Simulation summary

RPBE run on P diffusion along the (11-23)[1-100] symmetric tilt grain boundary in hcp Ru (remark: the same calculation in r2SCAN missed its lab check) finished: E_m(P_Ru–V_Ru) along [1-100] = 1.40 eV, E_m(P_Ru–V_Ru) along [11-2-2] = 1.61 eV, phosphorus interstitial or interstitialcy migration barrier in the [1-100] direction = 0.83 eV, phosphorus interstitial or interstitialcy migration barrier in the [11-2-2] direction = 1.71 eV